{"formula": "2H-aluminum nitride", "case": "nearest-neighbor C(N)–Zn(Al) pair, charge -1, spin 1/2, about C3v symmetry, nucleus: Al with 4 N at 1.86 to 1.90 Å, 4.89 Å from the atom with the most spin, mean of 3 alike", "xc": "DD-PBE0 on HSE06 geometries", "remark": "the isotropic part lacks core polarization", "isotropic ²⁷Al HFCC [MHz]": 4.33, "²⁷Al dipolar hyperfine coupling b (A∥ = a_iso + 2b) [MHz]": 0.81}
{"formula": "θ-Al2O3", "sg": "C2/m", "case": "N on O's site next to N on O's site, charge +1, spin 1/2, on the O site with 3 Al at a mean 1.79 Å and the O site with 3 Al at a mean 1.79 Å, about C2h symmetry, nucleus: Al with 5 O at 1.85 to 2.00 Å and 1 N at 2.04 Å, 2.04 Å from the atom with the most spin, mean of 2 alike", "xc": "HSE06", "remark": "this charge is never the stable one; the isotropic part lacks core polarization", "isotropic ²⁷Al HFCC [MHz]": -11.6, "²⁷Al dipolar hyperfine coupling b (A∥ = a_iso + 2b) [MHz]": 0.48}